At the rev-vdW-DF2 on r2SCAN+rVV10 geometries level, one Nb atom on free-standing monolayer 1T-PtS2 with one S vacancy in the upper face (remark: the same calculation in r2SCAN+rVV10 missed its lab check) shows a saddle-point energy for permeation relative to the free atom of -5.14 eV.

At the PBEsol ΔSCF on r2SCAN+rVV10 geometries level, an N atom (in C6H18HfN3; bonded to 2 C and Hf) of the adsorbed product of the step O-H* + Hf(NMe2)4 → O-Hf(NMe2)3* + HNMe2 on hydroxylated wz-ZnO(0001) (5.6 μ-OH nm⁻²) (surface coverage 0.92 nm⁻²) (remark: not checked against measurements; the slab has an unscreened polarization field; the product may have lower forms) shows a N 1s binding energy shift relative to N bonded to 2 C and one Hf in gas-phase TDMAH of -1.80 eV.

According to r2SCAN+rVV10, C (P63/mmc) (graphitic structure, in tension along [10-10], other stresses relaxed) has a frequency of the softest non-translational phonon mode in a small supercell under 15% tensile strain (negative values denote imaginary modes) of 1.17 THz.

At the scalar-relativistic r2SCAN level, an isolated system of one neutral titanium atom and one neutral silver atom (spin-polarized (unrestricted), lowest state found) shows a net number of unpaired electrons at 0.25 Å of 1, a net number of unpaired electrons at 0.3 Å of 1, a net number of unpaired electrons at 0.35 Å of 1, a net number of unpaired electrons at 0.4 Å of 1, a net number of unpaired electrons at 0.45 Å of 1 and a net number of unpaired electrons at 0.5 Å of 1.

At the r2SCAN+rVV10 level, an adatom of O on free-standing monolayer InSe (remark: the same atoms are lower as another defect; not checked against measurements) shows a defect formation energy in the neutral charge state, with the chemical potential set by O2 gas of -0.02 eV.

According to r2SCAN + T-matrix and Boltzmann transport, Ru on Ge's site in zinc-blende GeSi (F-43m) (ordered model, neutral, 1e20 defects/cm³) (remark: this method missed its lab check; the real, disordered material conducts heat much less well) has a lattice thermal conductivity κL at 200 K of 122 W/m·K, a lattice thermal conductivity κL at 400 K of 66.3 W/m·K and a lattice thermal conductivity κL at 600 K of 46.4 W/m·K.

According to DD-r2SCAN, a Pt_Ga center in InGaZnO4 (P2/m) (ordered cation arrangement, net magnetization 1 μB (q = 0), 0 μB (q = -1)) has a mass-weighted structural difference ΔQ = (Σ mi ΔR_i²)^½ between charge states 0 and -1 of 3.60 amu^½ Å and a largest shift in atomic position between the relaxed 0 and -1 charge states of 0.36 Å.

At the ωB97M-V//ωB97X-D3(BJ) level, the gas-phase dissociation GeEt2Cl2⁻ → GeEt2Cl + Cl⁻ (remark: not checked against measurements) shows a reaction energy for dissociation at 0 K of 1.40 eV.